DFT results

Crystal, Case, Method, Remark, "Isotropic hyperfine coupling constant A_iso of the 57Fe nucleus with the most spin density, charge state -1 [MHz]"
Fe on Ga's site with added H near the interface of Si3N4 on the polar faces of GaN, "3.2 Å into the GaN from interface 1, the Ga face, (0001), of GaN against Si3N4", DFT-HSE06, one site in one model; its depth differs with its charge; this method missed its lab check, -35.4